Calculated properties

monoclinic niobium molybdenum silicide Nb3MoSi4 (Pm) by PBE => DOS within ~0.2 eV of E_F 0.599 states/eV per atom
Au3In4Sn (P4mm) by PBE+D3(BJ) => DOS within ~0.2 eV of E_F 0.428 states/eV per atom
cubic Cu-Al compound CuAl3 (Pm-3m) by PBE+D3(BJ) => DOS within ~0.2 eV of E_F 0.351 states/eV per atom, relative energy vs. the P-3m1 polymorph -8.05 meV/atom
tetragonal Ni-Al compound NiAl2 (I4/mmm) by PBEsol => DOS within ~0.2 eV of E_F 0.262 states/eV per atom, average band velocity magnitude at E_F 7.944 10⁵ m/s
NbTa5 (Cmmm), on the lattice of NbMo5 by PBEsol => DOS within ~0.2 eV of E_F 1.132 states/eV per atom
AlWN2 (Imm2) by LAK => DOS within ~0.2 eV of E_F 0.271 states/eV per atom, average band velocity magnitude at E_F 4.342 10⁵ m/s
AgCu2Al (F-43m) by PBEsol => DOS within ~0.2 eV of E_F 0.264 states/eV per atom, average band velocity magnitude at E_F 12.41 10⁵ m/s, C11 137.6 GPa, C12 137.9 GPa, C44 81.32 GPa
AgInOS (P3m1), at 4 GPa by PW91 => DOS within ~0.2 eV of E_F 0.419 states/eV per atom, average band velocity magnitude at E_F 2.696 10⁵ m/s
rhombohedral chromium iron cobalt germanide CrFeCo4Ge2 (R-3m), fixed CrFeRh4Ge2 cell by PBE (remark: doubtful) => DOS within ~0.2 eV of E_F 0.396 states/eV per atom, spin polarisation near the Fermi level 78.48 %
tetragonal gold copper antimonide AuCuSb (P4/nmm) by PW91 => DOS within ~0.2 eV of E_F 0.329 states/eV per atom
rhombohedral Zr4C3N (R-3m) by LAK => DOS within ~0.2 eV of E_F 0.144 states/eV per atom
rock-salt HfN (Fm-3m) by PBE+rVV10L => DOS within ~0.2 eV of E_F 0.308 states/eV per atom, average band velocity magnitude at E_F 10.77 10⁵ m/s